Relaxed structures from a DFT study of these cases:
- tricarbonyl(trimethylenemethane)ruthenium adsorbed on a full inhibitor layer of octylphosphonic acid (bound by OctPO3H2 + NH2* → PC8H18O3* + NH3; 4.3 per nm²) on amorphous Si3N4 with 4.3 NH2 and 4.3 NH per nm²
- the reaction [C8H17O3P]* + Ru(tmm)(CO)3 → [C8H17O3P]Ru(tmm)(CO)2* + CO (Ru(tmm)(CO)3 = tricarbonyl(trimethylenemethane)ruthenium) at a full inhibitor layer of octylphosphonic acid (bound by OctPO3H2 + NH2* → PC8H18O3* + NH3; 4.3 per nm²) on amorphous Si3N4 with 4.3 NH2 and 4.3 NH per nm²
- the reaction N-H* + Ru(tmm)(CO)3 → N-Ru(CO)3(tmm·H)* (Ru(tmm)(CO)3 = tricarbonyl(trimethylenemethane)ruthenium) at a full inhibitor layer of octylphosphonic acid (bound by OctPO3H2 + NH2* → PC8H18O3* + NH3; 4.3 per nm²) on amorphous Si3N4 with 4.3 NH2 and 4.3 NH per nm²
- the reaction Ru(tmm)(CO)3 → Ru(tmm)(CO)2* + CO (Ru(tmm)(CO)3 = tricarbonyl(trimethylenemethane)ruthenium) at a full inhibitor layer of octylphosphonic acid (bound by OctPO3H2 + NH2* → PC8H18O3* + NH3; 4.3 per nm²) on amorphous Si3N4 with 4.3 NH2 and 4.3 NH per nm²
- tricarbonyl(trimethylenemethane)ruthenium adsorbed on a full inhibitor layer of octylphosphonic acid (bound by OctPO3H2 + NH2* → PC8H18O3* + NH3; 4.3 per nm²), less one molecule per cell, on amorphous Si3N4 with 4.3 NH2 and 4.3 NH per nm²
- the reaction [C8H18O3P]* + Ru(tmm)(CO)3 → [C8H18O3P]Ru(tmm)(CO)2* + CO (Ru(tmm)(CO)3 = tricarbonyl(trimethylenemethane)ruthenium) at a full inhibitor layer of octylphosphonic acid (bound by OctPO3H2 + NH2* → PC8H18O3* + NH3; 4.3 per nm²), less one molecule per cell, on amorphous Si3N4 with 4.3 NH2 and 4.3 NH per nm²
- the reaction N-H* + Ru(tmm)(CO)3 → N-Ru(CO)3(tmm·H)* (Ru(tmm)(CO)3 = tricarbonyl(trimethylenemethane)ruthenium) at a full inhibitor layer of octylphosphonic acid (bound by OctPO3H2 + NH2* → PC8H18O3* + NH3; 4.3 per nm²), less one molecule per cell, on amorphous Si3N4 with 4.3 NH2 and 4.3 NH per nm²
- the reaction Ru(tmm)(CO)3 → Ru(tmm)(CO)2* + CO (Ru(tmm)(CO)3 = tricarbonyl(trimethylenemethane)ruthenium) at a full inhibitor layer of octylphosphonic acid (bound by OctPO3H2 + NH2* → PC8H18O3* + NH3; 4.3 per nm²), less one molecule per cell, on amorphous Si3N4 with 4.3 NH2 and 4.3 NH per nm²

They can include metastable forms and reference structures, such as a clean host or a free molecule. Learned potentials proposed many of the starting structures, and made any amorphous part.

A slab (C47H114N41O18P5RuSi31), relaxed in r2SCAN+rVV10 with the first 39 atoms held:
257
Lattice="10.7284 0 0 0.5929 10.8538 0 0 0 35" pbc="T T F"
H 2.188 4.547 6
H 5.754 2.33 6.18
H 10.494 4.261 6.169
H 3.997 7.335 6.398
H 6.981 8.052 6.418
H 3.483 2.948 6.589
H 6.258 10.457 6.727
H 5.228 4.859 6.786
Si 1.007 4.577 6.898
H 1.956 8.568 7.009
H 10.335 1.802 7.178
N 3.734 6.919 7.282
Si 5.192 1.868 7.478
N 3.711 2.662 7.536
N 8.811 6.255 7.483
H 2.967 10.382 7.474
N 5.474 0.144 7.553
H 8.732 0.884 7.606
H 11.187 8.916 7.608
N 0.959 6.191 7.706
Si 7.428 7.49 7.714
N 8.138 0.096 7.828
Si 4.791 5.75 7.882
Si 2.231 7.385 7.867
N 10.335 8.554 8.019
N 1.193 3.546 8.275
Si 10.277 6.88 8.401
N 3.258 10.443 8.433
Si 10.619 2.415 8.501
N 6.178 6.616 8.522
Si 6.697 0.455 8.707
N 6.376 2.136 8.839
Si 2.889 3.427 8.774
Si 9.291 9.658 8.783
Si 8.696 4.95 8.914
N 7.897 8.588 8.904
N 9.094 3.269 8.985
N 3.942 4.813 9.137
N 2.371 7.853 9.543
Si 2.26 0.794 9.618
N 0.539 1.146 9.561
Si 3.486 9.254 9.622
N 9.796 5.964 9.794
Si 7.483 3.039 9.865
N 7.274 4.749 9.89
N 3.078 2.26 9.999
N 4.98 8.645 10.023
Si 6.637 8.919 10.034
Si 6.418 6.203 10.216
N 7.099 10.53 10.332
N 9.632 10.551 10.307
Si 3.94 5.067 10.833
N 3.39 10.534 10.809
Si 10.499 0.316 10.892
Si 1.976 7.029 11.072
N 7.02 7.599 11.104
N 2.293 5.317 11.228
N 5 6.287 11.208
N 7.751 2.529 11.527
Si 10.016 5.756 11.465
Si 8.409 10.348 11.499
Si 3.658 2.455 11.629
Si 4.712 7.928 11.631
N 0.927 9.713 11.599
N 4.656 3.791 11.674
N 0.39 7.062 11.725
N 10.516 4.139 11.86
N 4.748 1.241 12.137
N 3.019 7.966 12.118
Si 4.386 10.702 12.244
N 10.467 1.385 12.278
Si 9.422 2.791 12.323
Si 10.612 8.57 12.32
N 8.962 8.867 12.331
Si 1.452 4.266 12.354
N 8.732 6.066 12.545
Si 7.911 7.534 12.537
Si 6.426 1.738 12.588
N 2.194 2.711 12.565
H 4.778 4.151 12.636
N 5.235 9.26 12.628
Si 2.186 9.376 12.705
N 7.376 0.366 12.871
Si 1.276 1.402 13.223
H 8.442 5.387 13.243
N 2.906 10.824 13.264
H 5.335 9.109 13.632
O 1.529 5.058 13.821
N 0.891 8.689 13.844
H 7.939 10.766 13.774
O 9.118 3.132 13.878
O 7.086 7.619 13.939
O 6.143 2.468 14.037
O 4.089 5.179 14.012
H 1.109 7.8 14.287
H 0.656 9.385 14.624
O 0.838 1.66 14.787
P 2.822 5.142 14.779
O 7.556 4.607 14.938
O 3.843 1.866 14.966
H 2.922 7.452 15.189
P 5.34 1.796 15.269
P 8.732 3.641 15.323
O 5.836 0.382 15.441
H 3.151 3.088 15.423
H 10.085 5.614 15.37
P 6.897 7.903 15.489
O 5.674 8.873 15.543
H 7.221 5.344 15.55
H 8.429 9.756 15.608
H 5.922 9.896 15.552
H 3.019 0.766 15.68
O 2.674 3.943 15.765
C 2.581 6.602 15.789
O 11.254 10.373 15.867
P 0.883 0.653 16.038
H 0.239 4.21 15.969
C 10.003 4.72 15.998
H 1.522 6.737 16.032
H 9.212 8.221 16.007
C 8.298 8.809 16.138
O 2.361 0.155 16.152
O 8.484 2.501 16.22
O 6.674 6.623 16.209
H 5.351 3.859 16.391
C 5.598 2.836 16.698
H 4.452 6.298 16.81
H 6.652 2.803 16.961
C 3.417 6.543 17.069
H 1.077 2.658 17.204
H 3.754 8.664 17.206
C 9.617 5.078 17.444
C 0.598 1.704 17.452
H 10.251 1.883 17.534
H 8.609 5.511 17.47
H 3.67 2.345 17.555
H 10.579 7.008 17.582
C 8.012 9.074 17.626
H 8.201 0.223 17.725
H 3.047 5.727 17.699
H 6.97 9.398 17.738
C 3.399 7.851 17.847
C 4.714 2.403 17.872
H 9.569 4.153 18.028
H 0.881 5.653 18.023
C 10.589 6.044 18.11
H 2.369 8.107 18.129
H 5 1.395 18.199
H 8.094 8.129 18.174
H 9.952 9.841 18.183
C 8.898 10.131 18.27
H 2.246 0.852 18.558
C 1.212 1.158 18.741
H 4.642 4.396 18.658
H 5.293 7.488 18.781
C 4.821 3.383 19.037
H 0.681 0.254 19.06
H 6.988 3.386 19.071
C 4.273 7.752 19.089
H 4.69 9.854 19.333
H 1.689 3.111 19.498
C 10.273 6.284 19.582
H 9.222 6.588 19.687
H 3.925 6.919 19.716
H 11.056 8.285 19.685
C 8.508 10.303 19.732
H 4.02 3.179 19.757
C 6.15 3.357 19.779
H 7.448 10.588 19.79
C 1.188 2.199 19.852
C 4.311 9.017 19.935
H 8.657 1.451 20.044
H 0.152 2.486 20.072
H 10.37 5.337 20.13
H 1.492 7.042 20.11
H 6.38 5.455 20.184
C 0.441 7.336 20.226
H 3.29 9.293 20.229
H 8.582 9.329 20.237
H 6.242 2.406 20.322
H 9.804 0.184 20.443
C 8.746 0.46 20.508
C 6.275 4.522 20.753
H 2.895 1.419 20.907
H 6.205 8.625 20.878
C 1.857 1.702 21.124
H 8.361 4.18 21.166
C 5.171 8.838 21.18
H 5.342 4.624 21.323
H 1.361 0.777 21.445
H 4.95 0.06 21.616
C 7.435 4.378 21.724
C 10.866 7.558 21.7
H 4.83 7.946 21.718
H 9.798 7.782 21.82
H 0.783 9.604 21.761
C 8.339 0.53 21.974
H 2.476 3.559 22.037
H 7.918 6.453 21.983
H 7.313 0.911 22.052
C 5.159 10.024 22.133
C 1.818 2.711 22.265
H 0.805 3.127 22.336
H 11.044 6.628 22.253
H 2.014 8.46 22.255
C 0.944 8.683 22.335
H 9.356 2.373 22.41
H 7.268 3.494 22.353
H 4.124 10.259 22.408
H 8.903 10.364 22.378
C 7.636 5.599 22.61
H 10.269 0.934 22.812
C 9.265 1.37 22.84
O 3.462 6.142 22.907
H 6.674 5.87 23.064
H 7.007 9.504 23.139
H 9.625 5.027 23.255
C 5.974 9.756 23.39
H 3.238 1.778 23.603
C 2.191 2.107 23.613
C 8.685 5.376 23.692
H 1.595 1.199 23.774
C 0.563 8.914 23.79
H 5.558 8.911 23.943
H 10.223 9.123 23.882
C 3.597 6.422 24.01
H 5.994 10.619 24.061
H 1.105 9.755 24.228
C 8.793 1.471 24.283
H 7.806 1.939 24.34
H 8.904 6.289 24.251
H 8.358 4.615 24.407
H 0.773 8.027 24.394
H 8.712 0.481 24.739
H 0.938 3.455 24.716
H 2.624 3.924 24.678
C 1.959 3.06 24.778
H 9.479 2.065 24.893
H 6.553 6.514 25.145
H 5.335 4.414 25.578
C 3.483 8.686 25.787
O 3.351 9.822 25.756
Ru 3.799 6.801 25.873
C 6.038 6.953 25.99
C 2.169 2.404 26.135
H 3.184 2.011 26.231
H 1.484 1.563 26.269
C 2.022 6.269 26.338
H 6.388 7.928 26.307
C 4.851 4.898 26.418
O 0.967 5.94 26.638
H 1.997 3.107 26.953
C 5.432 6.091 26.953
H 4.278 4.255 27.073
C 4.646 6.752 27.948
H 4.972 7.718 28.313
H 4.066 6.153 28.639

A slab (C47H114N41O18P5RuSi31), relaxed in r2SCAN+rVV10 with the first 39 atoms held:
257
Lattice="10.7284 0 0 0.5929 10.8538 0 0 0 35" pbc="T T F"
H 2.188 4.547 6
H 5.754 2.33 6.18
H 10.494 4.261 6.169
H 3.997 7.335 6.398
H 6.981 8.052 6.418
H 3.483 2.948 6.589
H 6.258 10.457 6.727
H 5.228 4.859 6.786
Si 1.007 4.577 6.898
H 1.956 8.568 7.009
H 10.335 1.802 7.178
N 3.734 6.919 7.282
Si 5.192 1.868 7.478
N 3.711 2.662 7.536
N 8.811 6.255 7.483
H 2.967 10.382 7.474
N 5.474 0.144 7.553
H 8.732 0.884 7.606
H 11.187 8.916 7.608
N 0.959 6.191 7.706
Si 7.428 7.49 7.714
N 8.138 0.096 7.828
Si 4.791 5.75 7.882
Si 2.231 7.385 7.867
N 10.335 8.554 8.019
N 1.193 3.546 8.275
Si 10.277 6.88 8.401
N 3.258 10.443 8.433
Si 10.619 2.415 8.501
N 6.178 6.616 8.522
Si 6.697 0.455 8.707
N 6.376 2.136 8.839
Si 2.889 3.427 8.774
Si 9.291 9.658 8.783
Si 8.696 4.95 8.914
N 7.897 8.588 8.904
N 9.094 3.269 8.985
N 3.942 4.813 9.137
N 2.371 7.853 9.543
Si 2.259 0.794 9.618
N 0.539 1.145 9.56
Si 3.485 9.255 9.622
N 9.796 5.964 9.794
Si 7.482 3.039 9.863
N 7.275 4.749 9.891
N 3.076 2.261 10
N 4.979 8.647 10.024
Si 6.636 8.92 10.033
Si 6.419 6.204 10.216
N 7.1 10.531 10.332
N 9.634 10.547 10.307
Si 3.942 5.066 10.833
N 3.387 10.535 10.81
Si 10.499 0.314 10.892
Si 1.977 7.029 11.073
N 7.019 7.601 11.105
N 2.296 5.318 11.232
N 5.002 6.286 11.211
N 7.75 2.527 11.523
Si 10.017 5.757 11.465
Si 8.411 10.347 11.5
Si 3.657 2.454 11.629
Si 4.713 7.928 11.631
N 0.927 9.714 11.608
N 4.656 3.79 11.674
N 0.392 7.061 11.726
N 10.519 4.141 11.86
N 4.745 1.238 12.137
N 3.02 7.964 12.12
Si 4.383 10.7 12.245
N 10.465 1.385 12.274
Si 9.422 2.792 12.314
Si 10.614 8.568 12.324
N 8.964 8.868 12.333
Si 1.454 4.266 12.358
N 8.733 6.069 12.544
Si 7.912 7.537 12.537
Si 6.423 1.735 12.585
N 2.195 2.709 12.569
H 4.777 4.148 12.637
N 5.234 9.259 12.629
Si 2.187 9.372 12.711
N 7.374 0.364 12.871
Si 1.274 1.398 13.222
H 8.428 5.385 13.23
N 2.907 10.82 13.272
H 5.338 9.111 13.633
O 1.537 5.058 13.825
H 7.951 10.772 13.778
O 9.108 3.139 13.865
O 7.088 7.628 13.939
N 0.894 8.682 13.85
O 6.134 2.462 14.033
O 4.097 5.15 14.03
H 1.111 7.792 14.291
H 0.656 9.378 14.629
O 0.824 1.654 14.779
P 2.828 5.118 14.791
O 7.527 4.623 14.895
O 3.842 1.84 14.982
H 2.941 7.422 15.23
P 5.342 1.795 15.275
P 8.708 3.668 15.296
H 10.043 5.656 15.327
H 3.144 3.055 15.422
O 5.859 0.39 15.466
H 7.183 5.356 15.509
P 6.889 7.904 15.489
O 5.684 8.894 15.545
H 8.483 9.712 15.637
H 5.946 9.92 15.556
H 2.995 0.778 15.729
O 2.658 3.909 15.76
C 2.599 6.565 15.821
H 10.935 4.264 15.937
O 11.235 10.374 15.868
P 0.846 0.666 16.047
C 9.967 4.766 15.963
H 9.199 8.144 16.039
H 1.54 6.702 16.063
O 2.325 0.189 16.213
O 8.46 2.538 16.205
O 6.638 6.619 16.192
C 8.307 8.769 16.161
H 5.361 3.882 16.346
C 5.601 2.865 16.678
H 4.469 6.257 16.849
H 6.656 2.833 16.935
H 0.939 2.721 17.085
C 3.434 6.497 17.106
H 3.751 8.618 17.208
C 0.499 1.771 17.405
C 9.577 5.128 17.407
H 8.589 5.605 17.423
H 10.146 1.916 17.456
H 3.675 2.558 17.618
H 10.645 7.002 17.585
C 8.014 9.031 17.647
H 3.062 5.682 17.737
H 7.039 9.525 17.733
H 8.525 0.012 17.868
C 4.733 2.482 17.878
C 3.398 7.817 17.864
H 9.479 4.2 17.98
H 0.857 5.583 18.02
C 10.588 6.033 18.099
H 2.36 8.069 18.118
H 4.917 1.437 18.161
H 7.916 8.069 18.161
H 10.039 9.433 18.286
C 9.046 9.891 18.364
H 2.152 1.061 18.598
C 1.119 1.389 18.746
H 5.051 4.437 18.707
H 5.279 7.55 18.874
H 7.164 2.994 19.071
C 5.033 3.399 19.062
C 4.242 7.798 19.133
H 0.587 0.547 19.195
H 1.57 3.441 19.15
H 4.591 9.917 19.213
C 10.267 6.267 19.57
C 1.119 2.593 19.685
H 9.28 6.738 19.662
C 6.338 3.094 19.787
H 4.216 3.34 19.788
H 3.894 6.998 19.802
H 0.654 8.098 19.785
C 8.649 10.06 19.826
H 10.817 2.894 19.917
C 4.194 9.131 19.869
H 7.668 10.553 19.875
H 3.143 9.399 20.049
H 10.189 5.296 20.078
H 1.569 6.65 20.16
H 9.195 0.987 20.257
H 6.252 2.121 20.291
H 6.928 5.101 20.278
C 0.583 7.12 20.278
H 8.505 9.067 20.275
H 10.617 10.339 20.648
H 2.851 1.861 20.687
C 9.639 10.838 20.679
C 6.676 4.172 20.807
C 1.908 2.349 20.96
H 5.999 8.92 21.041
H 2.654 4.363 21.059
H 8.693 3.506 21.182
C 4.939 9.155 21.198
H 4.654 0.426 21.262
H 5.779 4.401 21.399
H 1.379 1.635 21.602
C 2.234 3.614 21.745
C 7.806 3.806 21.758
C 11.025 7.321 21.759
H 10.05 7.81 21.88
H 4.546 8.365 21.853
C 4.803 10.502 21.898
H 1.459 9.116 21.996
H 3.738 10.751 21.972
C 8.589 0.097 22.125
H 1.317 4.06 22.15
H 8.496 5.806 22.087
H 7.631 0.632 22.155
H 10.935 6.343 22.246
H 7.515 2.926 22.346
H 4.106 2.839 22.436
H 2.333 7.643 22.367
C 1.361 8.137 22.481
H 8.975 9.946 22.511
H 9.788 1.796 22.678
C 8.164 4.954 22.688
C 3.233 3.352 22.863
H 4.119 5.309 22.853
H 10.532 0.247 23.033
C 9.578 0.788 23.053
H 10.134 4.225 23.234
H 7.255 5.289 23.202
H 6.498 10.357 23.245
C 5.426 10.556 23.284
O 7.695 7.958 23.387
H 2.801 2.65 23.588
C 3.712 4.603 23.588
H 4.694 0.682 23.749
C 9.228 4.603 23.716
H 4.973 9.808 23.941
C 1.047 8.322 23.96
H 2.862 5.112 24.058
H 10.792 8.784 24.092
H 5.614 3.749 24.18
H 9.516 5.477 24.308
H 8.878 3.827 24.401
C 9.06 0.863 24.483
H 8.109 1.401 24.526
H 1.035 7.358 24.477
C 7.39 8 24.489
H 1.785 8.953 24.459
C 4.773 4.283 24.634
H 9.476 10.715 24.886
H 9.763 1.371 25.147
H 5.169 5.185 25.104
H 4.368 3.642 25.421
O 3.934 7.641 25.999
C 5.058 7.819 26.121
H 8.096 5.478 26.196
Ru 6.938 8.087 26.343
H 9.697 7.353 26.421
C 6.86 9.996 26.443
O 6.22 0.281 26.537
C 7.458 5.979 26.912
C 9.018 7.808 27.132
H 6.615 5.407 27.279
C 8.016 6.995 27.748
H 9.4 8.666 27.672
C 7.067 7.705 28.549
H 6.219 7.165 28.952
H 7.404 8.56 29.122

A slab (C47H114N41O18P5RuSi31), relaxed in r2SCAN+rVV10 with the first 39 atoms held:
257
Lattice="10.7284 0 0 0.5929 10.8538 0 0 0 35" pbc="T T F"
H 2.188 4.547 6
H 5.754 2.33 6.18
H 10.494 4.261 6.169
H 3.997 7.335 6.398
H 6.981 8.052 6.418
H 3.483 2.948 6.589
H 6.258 10.457 6.727
H 5.228 4.859 6.786
Si 1.007 4.577 6.898
H 1.956 8.568 7.009
H 10.335 1.802 7.178
N 3.734 6.919 7.282
Si 5.192 1.868 7.478
N 3.711 2.662 7.536
N 8.811 6.255 7.483
H 2.967 10.382 7.474
N 5.474 0.144 7.553
H 8.732 0.884 7.606
H 11.187 8.916 7.608
N 0.959 6.191 7.706
Si 7.428 7.49 7.714
N 8.138 0.096 7.828
Si 4.791 5.75 7.882
Si 2.231 7.385 7.867
N 10.335 8.554 8.019
N 1.193 3.546 8.275
Si 10.277 6.88 8.401
N 3.258 10.443 8.433
Si 10.619 2.415 8.501
N 6.178 6.616 8.522
Si 6.697 0.455 8.707
N 6.376 2.136 8.839
Si 2.889 3.427 8.774
Si 9.291 9.658 8.783
Si 8.696 4.95 8.914
N 7.897 8.588 8.904
N 9.094 3.269 8.985
N 3.942 4.813 9.137
N 2.371 7.853 9.543
Si 2.26 0.794 9.619
N 0.54 1.147 9.562
Si 3.486 9.255 9.622
N 9.795 5.964 9.794
Si 7.483 3.039 9.865
N 7.275 4.749 9.89
N 3.077 2.261 10
N 4.98 8.645 10.023
Si 6.637 8.919 10.034
Si 6.418 6.203 10.216
N 7.099 10.53 10.332
N 9.632 10.552 10.307
Si 3.94 5.066 10.833
N 3.39 10.534 10.809
Si 10.499 0.316 10.893
Si 1.976 7.029 11.072
N 7.019 7.599 11.105
N 2.293 5.317 11.228
N 5 6.287 11.209
N 7.751 2.529 11.529
Si 10.015 5.756 11.465
Si 8.409 10.348 11.5
Si 3.657 2.454 11.63
Si 4.711 7.927 11.63
N 0.927 9.713 11.599
N 4.655 3.791 11.674
N 0.39 7.061 11.724
N 10.515 4.138 11.859
N 4.747 1.24 12.139
N 3.019 7.965 12.118
Si 4.385 10.702 12.244
N 10.466 1.384 12.278
Si 9.422 2.791 12.324
Si 10.612 8.569 12.319
N 8.962 8.868 12.331
Si 1.451 4.265 12.353
N 8.733 6.067 12.546
Si 7.912 7.535 12.538
Si 6.426 1.738 12.588
N 2.193 2.711 12.566
H 4.778 4.151 12.636
N 5.235 9.259 12.628
Si 2.186 9.374 12.705
N 7.376 0.366 12.872
Si 1.275 1.401 13.224
H 8.442 5.388 13.243
N 2.905 10.823 13.265
H 5.333 9.107 13.632
O 1.525 5.059 13.819
N 0.891 8.686 13.843
H 7.932 10.763 13.773
O 9.122 3.133 13.88
O 7.089 7.622 13.942
O 6.141 2.468 14.037
O 4.086 5.18 14.011
H 1.108 7.796 14.284
H 0.654 9.382 14.624
O 0.835 1.657 14.788
P 2.819 5.142 14.777
O 7.559 4.607 14.941
O 3.84 1.866 14.97
H 2.925 7.452 15.194
P 5.339 1.793 15.268
P 8.738 3.643 15.326
O 5.833 0.378 15.435
H 3.15 3.086 15.42
H 10.091 5.617 15.368
P 6.896 7.901 15.492
O 5.668 8.866 15.546
H 7.223 5.345 15.552
H 8.428 9.754 15.615
H 5.914 9.887 15.553
H 3.013 0.757 15.679
O 2.67 3.941 15.76
C 2.579 6.6 15.79
O 11.246 10.368 15.862
P 0.877 0.645 16.035
H 0.243 4.216 15.976
C 10.007 4.726 16
H 1.521 6.738 16.034
H 9.205 8.219 16.026
O 2.355 0.144 16.146
C 8.292 8.81 16.148
O 8.493 2.505 16.225
O 6.674 6.619 16.21
H 5.367 3.856 16.383
C 5.604 2.833 16.695
H 4.448 6.272 16.802
H 6.657 2.792 16.959
C 3.417 6.524 17.067
H 1.076 2.641 17.218
H 3.787 8.638 17.234
C 9.618 5.092 17.444
C 0.595 1.686 17.458
H 10.249 1.867 17.545
H 8.608 5.521 17.466
H 3.67 2.375 17.558
H 10.581 7.024 17.57
C 7.997 9.083 17.634
H 8.257 0.202 17.744
H 3.043 5.705 17.69
H 6.967 9.444 17.732
C 4.715 2.419 17.873
C 3.42 7.822 17.863
H 9.572 4.17 18.033
H 0.878 5.672 18.033
C 10.585 6.065 18.108
H 4.985 1.409 18.208
H 2.397 8.09 18.154
H 8.04 8.135 18.182
H 9.959 9.779 18.209
C 8.916 10.106 18.288
H 2.24 0.796 18.533
H 4.709 4.422 18.635
C 1.217 1.123 18.737
H 5.307 7.38 18.772
C 4.841 3.408 19.029
H 0.673 0.231 19.064
H 7.006 3.353 19.104
C 4.3 7.677 19.096
H 4.819 9.752 19.378
H 1.721 3.078 19.462
C 10.258 6.318 19.576
H 4.021 3.245 19.737
H 9.211 6.641 19.667
H 3.928 6.846 19.713
H 11.072 8.31 19.697
C 8.522 10.295 19.748
C 1.251 2.163 19.85
C 6.154 3.341 19.796
H 7.475 10.624 19.795
H 8.758 1.409 20.047
C 4.403 8.922 19.965
H 0.231 2.444 20.14
H 10.331 5.372 20.127
H 1.484 7.043 20.12
H 6.391 5.435 20.211
C 0.438 7.354 20.23
H 6.211 2.385 20.335
H 3.4 9.243 20.276
H 8.552 9.32 20.256
H 9.844 0.096 20.469
C 8.798 0.42 20.524
H 3.017 1.338 20.75
C 6.286 4.499 20.776
H 6.265 8.347 20.87
C 2.023 1.679 21.068
H 8.37 4.141 21.19
C 5.266 8.668 21.194
H 5.353 4.6 21.348
H 1.523 0.795 21.48
H 5.906 10.678 21.607
H 2.68 3.62 21.692
C 7.448 4.355 21.746
C 10.86 7.562 21.706
H 4.847 7.82 21.749
H 9.8 7.823 21.826
H 0.816 9.594 21.876
C 8.393 0.533 21.988
H 7.968 6.424 21.965
H 7.381 0.955 22.056
C 2.186 2.749 22.141
C 5.407 9.856 22.133
H 10.999 6.612 22.237
H 2.04 8.397 22.249
H 9.467 2.356 22.382
H 7.275 3.483 22.39
C 0.978 8.634 22.38
H 4.412 10.229 22.403
H 8.917 10.379 22.417
H 1.197 3.096 22.468
C 7.658 5.593 22.608
H 10.338 0.9 22.815
C 9.346 1.364 22.834
O 3.237 6.126 22.802
H 3.954 1.885 23.023
H 6.692 5.897 23.032
H 7.122 8.996 23.144
H 9.626 5.02 23.311
C 2.985 2.283 23.355
C 6.181 9.495 23.395
H 2.081 0.339 23.593
C 8.678 5.382 23.719
C 3.411 6.054 23.932
C 0.65 8.764 23.861
H 3.215 3.144 23.991
H 5.6 8.809 24.019
H 10.328 9.034 24.003
H 6.425 10.373 23.997
C 2.27 1.232 24.198
C 8.878 1.508 24.275
H 7.894 1.984 24.321
H 8.886 6.306 24.264
H 8.328 4.638 24.439
H 0.813 7.814 24.377
H 1.257 9.523 24.357
H 1.285 1.617 24.486
H 5.796 4.26 24.627
H 8.792 0.53 24.757
H 9.567 2.113 24.869
H 6.335 6.643 25.006
H 4.04 0.463 25.187
C 3.048 0.84 25.446
C 5.305 4.247 25.594
Ru 3.712 5.812 25.806
H 2.533 0.063 26.014
H 5.015 3.272 25.966
C 2.2 4.664 26.049
C 5.82 6.577 25.955
H 3.179 1.7 26.107
O 1.305 3.968 26.202
C 2.879 7.413 26.444
C 5.594 5.289 26.53
H 5.923 7.432 26.612
O 2.426 8.375 26.865
C 4.779 5.286 27.706
H 4.473 4.336 28.126
H 4.867 6.11 28.403
